At the r2SCAN level, an O atom (bonded to 2 In, 1 Ga and 1 Zn; 3.97 Å from the defect) at interstitial H (charge -1; as H on metal; nearest metals Zn at 1.6 Å, In at 2.1 Å, Zn at 2.8 Å, In at 3.0 Å and Ga at 3.3 Å) in amorphous InGaZnO4 (a-InGaZnO4) (remark: such values missed their lab check; a learned potential made the glass; usually not the lowest form at this charge) shows a NQCC C_Q for ¹⁷O of 3.28 MHz and a ηQ of 0.68.
At the r2SCAN+rVV10 level, the reaction Ru(C5H5)* + H2 → RuH* + CpH on methylated amorphous SiO2 (a model of SiOCH), with 2.8 Si-CH3 and 1.4 OH per nm², carrying the product of O-H* + RuCp2 → O-Ru(C5H5)* + CpH (slab cell with a surface area of 1.45 nm²) (remark: one patch of a glass that a learned potential made; the slab may have a lower form) shows an interatomic distance across the newly formed Ru–H bond in the relaxed product of 1.57 Å.
According to rev-vdW-DF2, CH3NCH2 adsorbed on the (131) surface of C54-phase TiSi2 with mixed Si/Ti termination (lattice parameters a < b < c) (remark: this method missed its lab check on binding energies) has a harmonic ΔG_ads at 200 °C, 10 Pa of -0.81 eV, a harmonic ΔG_ads at 300 °C, 10 Pa of -0.52 eV and a harmonic ΔG_ads at 400 °C, 10 Pa of -0.24 eV.
According to PBE0-D3(BJ)/SMD//B3LYP-D4, the aqueous cleavage of the Si-O bond of Si(OH)-O at a bridgehead of the cage Si(OSiH2O)3SiH (a cluster model of SiO2) by water (3 additional explicit water molecules, pure water, associative mechanism) (remark: this method missed its lab check) has a Gibbs free energy barrier at 25 °C (largest rise from the reactants or any preceding minimum) of 89.3 kJ mol⁻¹ and a lg(k/s⁻¹) per bond from Eyring theory in pure H2O at 25 °C of -2.8.